Computed values

HSE06 run on vacancy on an O site with 2 Y taking the place of 2 neighbouring Hf near the monoclinic HfO2(001)/a-SiO2 interface, 0.2 Å into the monoclinic HfO2 from interface 1 (remark: one site in one model; the defect moves or rebonds away from this site; this method missed its lab check) finished: transition level above valence band of monoclinic HfO2 (0/-2) = 5.21 eV